| crystal | symmetry | case | method | result |
|---|---|---|---|---|
| ScTiInAl | I4/mmm | lattice parameters set to ZrScInAl values | DFT (LDA) | net moment 0.2 μB/atom |
| HfSc3Ni2 | Fmm2 | - | hybrid DFT (HSE06) | lowest optical phonon at the zone centre (negative if imaginary) 82.83 cm⁻¹ |